DFT results

r²SCAN+rVV10 run on CF2 adsorption complex on clean Re(0001), intact molecule, surface coverage 0.95 nm^-2 (remark: at best metastable, as a reacted form is lower in r2SCAN+rVV10) finished: shortest C_ads–Re_surf bond distance = 2.09 angstrom, shortest F_ads–Re_surf bond distance = 2.26 angstrom, largest change in C-F bond length on adsorption = 0.213 angstrom